Calculated properties

When In2B3N5 (space group I-4m2) (external pressure of 2 GPa) is calculated with r²SCAN+D3(BJ) (remark: without LO-TO splitting), the top zone-centre optical mode is 1058 cm⁻¹.

We ran EV93 on Li2YScSe4 (space group P2/m) and found that its hole conductivity effective mass (directional harmonic mean) is 0.656 m₀.

When PbCsBr3 (space group R-3c) is calculated with HSE06 hybrid DFT, the calculated band gap is 2.63 eV.

When ThHf2O3I6 (space group Cm) is calculated with r²SCAN+D3(BJ), the calculated band gap is 1.52 eV.